{"formula": "otherwise adsorbate-free GaN(10-10) surface", "case": "reaction In(CH3)2* → InCH3* + CH3* (decomposition of an adsorbed fragment; the group's CH3 moves to a surface Ga atom that is three or more bonds from its site, and its In atom bonds to a surface N atom that is two bonds from its site) at two bonded surface atoms (Ga-H and N-In(CH3)2), 1.32 nm² surface cell", "xc": "HSE06-D3(BJ)//r2SCAN+rVV10", "remark": "r2SCAN+rVV10 missed its lab check on barriers; the surface rearranged as it relaxed", "activation energy Ea [eV]": 0.13, "reverse activation energy [eV]": 0.37}
{"formula": "otherwise H-saturated Ge(001)-2×1 with in-plane strain ε∥ = +1.5%", "case": "reaction Cl* + H* → HCl(g) (recombinative desorption) with one atom from each of two neighbouring top atoms that aren't dimerised (GeH-Cl and GeH-H), 2.64 nm² surface cell", "xc": "r2SCAN+rVV10", "remark": "this method missed its lab check on barriers; a lower path may exist", "activation energy Ea [eV]": 1.95, "activation energy of the reverse reaction starting from the adsorbed products [eV]": 1.52}
{"formula": "α-cristobalite SiO₂(101) surface with 4.9 single silanols/nm²", "case": "etch step (*NH)(*O)2SiF + HF(g) + H2O(g) → (*NH)(*O)SiF2 + *OH + H2O(g) (HF breaking the Si-O back bond, with H2O as the proton's relay; NH in place of one of the site's O neighbours), 1.63 nm² surface cell", "xc": "HSE06-D3(BJ)//r2SCAN+rVV10 with a CCSD(T) cluster correction", "remark": "r2SCAN+rVV10 missed its lab check on barriers", "energy barrier from the adsorbed reactants to the transition state [eV]": 1.20, "energy of the transition state with respect to the infinitely separated reactants [eV]": 0.13, "reverse barrier height measured from the adsorbed product state [eV]": 0.54}
{"formula": "Si0.5Ge0.5(100)-(2×1), with one H on each dimer atom", "case": "reaction Ge-H* + AsH3 → Ge-AsH2* + H2, 1.22 nm² cell", "xc": "HSE06-D3(BJ)//r2SCAN+rVV10", "remark": "r2SCAN+rVV10 missed its lab check on barriers; one random arrangement of the alloy", "Ea from the adsorbed state [eV]": 2.00, "energy of the transition state with respect to the separated reactants [eV]": 1.64}
{"formula": "H-terminated Si(001)-(2×1) except at the reaction site", "case": "reaction SiH2* → Si* + H2(g) (elimination from an adsorbed fragment; the group's H leaves with one of its own H atoms) bridging neighbouring atoms of two dimers in one row (Si and Si), 2.36 nm² surface cell", "xc": "r2SCAN+rVV10", "remark": "not checked against measurements", "activation energy Ea [eV]": 1.96, "activation energy of the reverse reaction starting from the adsorbed products [eV]": 0.67}
{"formula": "bare (100) face of TiN", "case": "reaction MoF6 → MoF6* (between the inhibitors) at a full inhibitor layer of butanal (bound by butanal → C4H7O* + ½ H2; 5.6 per nm²), 1.78 nm² supercell", "xc": "rev-vdW-DF2//r2SCAN+rVV10", "remark": "not checked against measurements; the adsorbed precursor is ionized, so this holds only at about one per cell; the top may be a constrained point on the way into the layer", "Ea from the adsorbed state [eV]": 0.80}
{"formula": "hydroxylated α-Al₂O₃(0001) with 15.3 bridging OH/nm²", "case": "reaction O-H* + Ir(acac)3 → O-Ir(acac)2* + Hacac (first ligand exchange), 1.37 nm² surface cell", "xc": "RPBE//r2SCAN+rVV10", "remark": "r2SCAN+rVV10 missed its lab check on barriers; a higher saddle may lie on the way; crowded by its periodic images", "activation barrier from the adsorbed state [eV]": 1.33, "activation energy of the reverse reaction starting from the adsorbed products [eV]": 0.07}
{"formula": "a-Si₃N₄ with 4.3 NH₂/nm² and 4.3 NH/nm²", "case": "reaction RuO4 → RuO4* (in which the surface's Si-N bond parts) at a full inhibitor layer of butylamine (bound by BuNH2 → C4H11N*; 1.7 per nm²), less one molecule per cell,, 1.16 nm² supercell", "xc": "HSE06-D3(BJ)//r2SCAN+rVV10", "remark": "not checked against measurements; a lower path may exist; from a constrained structure, not a true saddle; its edge-sharing tetrahedra may be unusually reactive; one patch of a glass that a learned potential made; the adsorbed precursor is ionized, so this holds only at about one per cell; the slab has a lower form", "Ea from the adsorbed state [eV]": 1.73}
{"formula": "amorphous HfO₂ surface bearing 6.7 OH groups per nm²", "case": "reaction O-H* + Hf(NEtMe)4 → O-Hf(NEtMe)3* + HNEtMe (Hf(NEtMe)4 = tetrakis(ethylmethylamido)hafnium) at a full inhibitor layer of acetylacetone (enol) (bound by Hacac + OH* → C5H7O2* + H2O; 3.3 per nm²), 1.19 nm² supercell", "xc": "optB88-vdW//r2SCAN+rVV10", "remark": "not checked against measurements; a surface atom is drawn up, over an unknown barrier; an unconfirmed saddle; crowded by its periodic images; one patch of a glass that a learned potential made", "Ea from the adsorbed state [eV]": 1.98}
{"formula": "Pt(111) with 3.7 O/nm² on the terrace", "case": "etch step *PtO + *O → PtO2(g) (the Pt is an adatom, and takes O from the terrace), 1.07 nm² surface cell", "xc": "r2SCAN+rVV10", "remark": "not checked against measurements; its electronic state is in doubt; the path was followed in a higher electronic state", "energy barrier [eV]": 0.80, "Ea,rev (from the adsorbed products) [eV]": 1.03, "maximum energy climb along the path through desorption, from any state to a later one [eV]": 2.59}
{"formula": "PSG with a 1:8 P:Si atomic ratio (modeled as Si₃₂P₄O₇₄)", "case": "reaction P-O + HF → P-F + H-O of one molecule with one P-O bond, for cleavage of one 1.58 Å bond selected for a low transition-state energy, where the attacked P has 4 O neighbors and the departing O has 2 P neighbors, with an P–O–P angle of 132°", "xc": "PBE0-D3(BJ) on r2SCAN+rVV10 geometries", "remark": "barely checked against measurements; the glass is a bond-switching model; other bonds change too; probably about 0.2 eV too low, to judge by coupled cluster on molecules; the highest of 3 saddles; the molecule is no longer intact at the start; the H passes by way of another atom; a higher saddle may lie on the way", "Ea (from the molecule's lowest state next to the bond) [eV]": 0.77}
{"formula": "clean silicon (001) 2×1 surface with one antimony atom in the nearest like top-layer site not bonded to the site", "case": "reaction Si2H6(g) → Si2H5* + H* (dissociative adsorption) at the two atoms of one dimer (bare Si and bare Si), 2.36 nm² surface cell", "xc": "RPBE//r2SCAN+rVV10", "remark": "r2SCAN+rVV10 missed its lab check on barriers", "activation barrier from the adsorbed state [eV]": 0.23, "ETS − E(separated reactants) [eV]": 0.33, "reverse activation energy [eV]": 2.00, "overall energy barrier (largest rise from any state to a later one) [eV]": 0.33}